Calculated properties

r2SCAN meta-GGA gives hexagonal Hf3NiRh2Al3 (space group P-62m, hexagonal) a σ_abs/V for a small spherical nanoparticle in water at λ = 400–700 nm of 12 μm²/μm³ and a σ_abs/V for a small spherical nanoparticle in water at λ = 700–1350 nm of 4.2 μm²/μm³.
r2SCAN meta-GGA predicts that triclinic Nb2V5W4 (space group P-1, triclinic) has a σ_abs/V for a small spherical nanoparticle in water at λ = 400–700 nm of 11 μm²/μm³ and a σ_abs/V for a small spherical nanoparticle in water at λ = 700–1350 nm of 4.4 μm²/μm³.